r2SCAN+rVV10 predicts that Pd1 Sc1 Si1 (P-62m) has a formation energy of -1.03 eV/atom.

r2SCAN+rVV10 gives Cl1 O1 Sr1 (C2/m) (remark: doubtful) an orientationally averaged effective hole mass (harmonic average) of 5.539 mₑ.

optB86b-vdW+U predicts that Pb2CuO2F2 (I4/mmm) has a volume of 14.4 A^3/atom.

r2SCAN gives Ag1 Co4 Nb1 (F-43m) (remark: doubtful) a net spin moment of 0.97 μB/atom.